Compound & Case & Theory & Remark & Result \\
\hline
single W adatom on bare CoSi2(111), ending in a Si-Co-Si trilayer & - & transition-state theory on rev-vdW-DF2 with r²SCAN+rVV10's prefactor & the same calculation in r2SCAN+rVV10 missed its lab check on barriers & surface-diffusion hop rate per path, lowest-barrier direction, 25 °C 4.1e-34 s⁻¹; surface-diffusion hop rate per path, lowest-barrier direction, 100 °C 7.7e-25 s⁻¹; surface-diffusion hop rate per path, lowest-barrier direction, 250 °C 2.9e-14 s⁻¹; surface-diffusion hop rate per path, lowest-barrier direction, 400 °C 2.1e-08 s⁻¹ \\
shorted PbZr₀.₅Ti₀.₅O₃-based FeCAP (P4mm phase, (001) orientation) with V(001) electrodes & 17 cation planes thick, ending in PbO, ordered alloy, bcc V strained to fit the film, single domain & LDA on r²SCAN+rVV10 geometries & the same calculation in r2SCAN+rVV10 missed its lab check; the electrode is strained by up to 5.3%; an interface reacted; includes any change in the interface's bonding & Φ_n(P away from electrode) − Φ_n(P toward electrode) 0.32 eV \\
glassy Ga₂O₃ & Ga atom (bonded to 4 O; to 5 O without the defect; 2.49 Å from the defect) at an O vacancy (charge +2; the missing O was bonded to 3 Ga; nearest metals Ga at 1.6 Å, Ga at 2.5 Å, Ga at 2.7 Å, Ga at 3.2 Å and Ga at 3.3 Å) & r²SCAN & such values missed their lab check; a learned potential made the glass & nuclear quadrupole coupling constant C_Q of ⁷¹Ga -17.8 MHz; EFG asymmetry parameter η 0.42 \\
bare Co(0001) & surface Co atom (bonded to H and 9 Co; level with the adsorbate-free surface's top heavy atom; one of 4 alike) beside the adsorbed product of the step H2 → H* + H* (H2 dissociates at a bond to H), coverage 1.19 per nm² & r²SCAN+rVV10 & the product may have lower forms & bond length d(Co-H) 1.76 angstrom; smallest bonded Co–Co distance 2.40 angstrom; longest Co-Co bond distance 2.50 angstrom \\